Task: estimate the r2SCAN+rVV10 result for the etch step (*N)SiF3 + HCl(g) → *NH + SiClF3(g) (HCl breaking the last Si-N back bond; once the site has reacted with 2 HF) on β-Si3N4(0001) with 6.0 F and 6.0 NH per nm² (1.50 nm² cell) (remark: not checked against measurements).
Answer: pre-reaction adsorption energy (negative = favorable) -0.30 eV, energy of reaction for infinitely separated reactants and products -0.22 eV, reaction energy before product desorption (relative to isolated reactants) -0.56 eV and desorption energy of the gas-phase product 0.34 eV

Q: What does r2SCAN+rVV10 give for the reaction La-O-H* + GaMe3 → La-O-GaMe2* + CH4 (next cycle's ligand exchange; following O-H* + LaCp3 → O-La(C5H5)2* + CpH and then O-La(C5H5)2* + H2O → O-La(C5H5)(OH)* + CpH and then O-La(C5H5)(OH)* + H2O → O-La(OH)2* + CpH; the grafted La is bonded to two O and two OH of the surface) on SiO2(101) (α-cristobalite, 4.9 single silanols/nm²) (slab area 1.63 nm² per cell) (remark: not checked against measurements; the starting surface has a lower form)?
A: The adsorption energy prior to reaction (negative values indicate binding) is -1.41 eV, the energy of reaction ΔEr (reactants and products both separated) is -1.18 eV, the ΔE_rxn (separated reactants → separated products, best site found) is -1.32 eV, the reaction energy ΔEr before product desorption, referenced to the separated reactants is -1.30 eV and the desorption energy of the gas-phase product is 0.11 eV.

Q: What does r2SCAN+rVV10 give for the reaction O-H* + AlCl3 → O-AlCl2* + HCl (first ligand exchange) on hydroxylated α-Al2O3(0001) (5.1 terminal OH nm⁻², 5.1 bridging OH nm⁻²) (slab area 1.37 nm² per cell) (remark: not checked against measurements; includes a rearrangement of the surface; other bonds change too)?
A: The adsorption energy prior to reaction (negative values indicate binding) is -2.71 eV.

Task: estimate the HSE06-D3(BJ)//r2SCAN+rVV10 result for the ligand transfer F* + SiBr4 → Br* + SiFBr3, which hands Br to a top Zr atom (originally bonded to 5 F and 3 O) on fluorinated (-111) surface of monoclinic ZrO2 with 18.0 F atoms per nm² (1.33 nm^2 surface supercell) (remark: not checked against measurements; the starting site has a lower form; the surface is metastable, as it has a lower form).
Answer: pre-reaction adsorption energy, negative for a bound state -0.71 eV, ΔE from separated reactants to adsorbed products, prior to desorption -0.36 eV and energy of the separated products relative to the separated reactants, in the most stable surface configuration found -0.15 eV

Task: estimate the ωB97M-V//r2SCAN+rVV10 result for the ligand transfer F* + SiCl4 → Cl* + SiFCl3, which hands Cl to a top Ga atom (originally bonded to 5 F; already with 2 Cl in place of as many F) on (01-12) GaF3 at the fivefold site (2.01 nm^2 surface supercell) (remark: not checked against measurements).
Answer: pre-reaction adsorption energy, negative for a bound state -0.72 eV

Q: What does r2SCAN+rVV10 give for the etch step CH3Cl(g) → CH3 (on 1 As) + Cl (on 1 In) (CH3Cl breaking its C-Cl bond) on clean In0.5Ga0.5As(110) surface (supercell cross-section 1.46 nm²) (remark: not checked against measurements; the alloy is an ordered stand-in)?
A: The pre-reaction adsorption energy (negative = favorable) is -0.58 eV and the energy of the product state with respect to the non-interacting reactants is -1.49 eV.

Task: estimate the r2SCAN+rVV10 result for the etch step (*Ge)SiHCl2 + HCl(g) → *GeH + SiHCl3(g) (HCl breaking the last Si-Ge back bond) on Ge(111):H (1 H per top Ge) (supercell cross-section 1.25 nm²) (remark: not checked against measurements).
Answer: pre-reaction adsorption energy (negative = favorable) -0.20 eV, energy of reaction for infinitely separated reactants and products -0.47 eV, reaction energy before product desorption (relative to isolated reactants) -0.72 eV and desorption energy of the gas-phase product 0.25 eV

Task: estimate the rev-vdW-DF2//r2SCAN+rVV10 result for the reaction OH* + HCOOH → O2CH* + H2O (surface group's replacement) on anatase TiO2(001) with a terminal hydroxyl coverage of 4.7 OH/nm² (periodic surface cell, 1.28 nm²) (remark: not checked against measurements).
Answer: adsorption energy prior to reaction, negative for binding -0.80 eV, E_rxn (separated products vs. separated reactants) 0.10 eV, energy of the adsorbed products relative to the separated reactants, before desorption -0.43 eV and desorption energy of the gaseous product 0.53 eV

Q: What does RPBE//r2SCAN+rVV10 give for the reaction NH3(g) + Cl* → NH2* + HCl(g) (exchange with a surface group; the molecule's H atom bonds to the surface group's Cl atom, and the rest of the molecule stays on the surface) at a surface Ga atom on otherwise adsorbate-free GaN(11-20) (H on an adjacent N atom, 1.14 nm² surface cell) (remark: not checked against measurements)?
A: The adsorption energy prior to reaction (negative values indicate binding) is -1.21 eV and the energy of reaction ΔEr (reactants and products both separated) is 0.94 eV.

Task: estimate the HSE06-D3(BJ)//r2SCAN+rVV10 result for the etch step *InF3 + HF(g) → *InF3-F + H (on 1 O) (HF splitting its H-F bond) on bixbyite In2O3(111) fluorinated to 10.1 F nm⁻² (at a site with one In that starts bonded to O at 2.09, O at 2.17, O at 2.29, F at 2.11, F at 2.16 and F at 2.24 Å, 1.78 nm² cell) (remark: not checked against measurements; the surface has many forms, and lower ones may exist).
Answer: pre-reaction adsorption energy (negative = favorable) -0.78 eV

Q: What does r2SCAN+rVV10 give for the ligand transfer F* + SiCl3(CH3) → Cl* + SiFCl2(CH3), which hands Cl to a top Al atom (originally bonded to 4 F and 2 O) on glassy AlOF (1.39 nm^2 surface supercell) (remark: not checked against measurements; one site of one small amorphous model; the starting site has a lower form)?
A: The pre-reaction adsorption energy, negative for a bound state is -0.68 eV, the reaction energy at infinite separation of both reactants and products is -0.19 eV, the ΔE from separated reactants to adsorbed products, prior to desorption is -1.03 eV and the product desorption energy is 0.84 eV.

Task: estimate the RPBE//r2SCAN+rVV10 result for the etch step CH2F2(g) → CH2F (on 1 O and 1 Zn) + F (on 1 Zn), with the surface's Zn-O formed, and Zn-O parted (CH2F2 breaking its C-F bond) on clean w-ZnO(10-10) (supercell cross-section 1.34 nm²) (remark: not checked against measurements).
Answer: pre-reaction adsorption energy (negative = favorable) 0.03 eV and energy of the product state with respect to the non-interacting reactants -0.89 eV

Q: What does r2SCAN+rVV10 give for the reaction ZnEt2 → ZnEt* + Et* (dissociative adsorption) on monoclinic HfO2(-111), bare (slab area 1.31 nm² per cell) (remark: not checked against measurements)?
A: The adsorption energy prior to reaction (negative values indicate binding) is -1.67 eV, the ΔE from reactants at infinite separation to product is -1.06 eV and the reaction energy from separated reactants to product at the most stable site found is -1.28 eV.

Task: estimate the r2SCAN+rVV10 result for the reaction H2(g) + CH3* → H* + CH4(g) (exchange with a surface group; the molecule's H atom bonds to the surface group's C atom, and the rest of the molecule stays on the surface) at a surface In atom on otherwise adsorbate-free InN(10-10) surface (H on an adjacent N, 1.61 nm² surface cell) (remark: not checked against measurements).
Answer: adsorption energy prior to reaction, negative for binding -0.16 eV, E_rxn (separated products vs. separated reactants) 0.10 eV, energy of the adsorbed products relative to the separated reactants, before desorption -0.25 eV and desorption energy of the gaseous product 0.35 eV

Task: estimate the RPBE//r2SCAN+rVV10 result for the reaction Si(SiH3)4(g) → Si(SiH3)3* + SiH3* (dissociative adsorption) at two bonded surface atoms (bare Si and bare Si) on otherwise H-covered Si(110) (1.25 nm² cell) (remark: not checked against measurements).
Answer: adsorption energy prior to reaction (negative values indicate binding) 0.37 eV and ΔE from reactants at infinite separation to product -0.61 eV

Q: What does HSE06-D3(BJ)//r2SCAN+rVV10 give for the reaction O-H* + SnH4 → O-SnH3* + H2 (first ligand exchange) on hydroxylated rutile-phase SnO2(110) bearing 4.7 terminal and 4.7 bridging OH groups per nm² (periodic surface cell, 1.29 nm²) (remark: not checked against measurements; sensitive to the slab's thickness)?
A: The adsorption energy prior to reaction, negative for binding is -0.39 eV, the E_rxn (separated products vs. separated reactants) is -0.17 eV, the reaction energy ΔE, separated reactants → separated products, at the most favorable site found is -0.35 eV, the energy of the adsorbed products relative to the separated reactants, before desorption is -0.26 eV and the desorption energy of the gaseous product is 0.09 eV.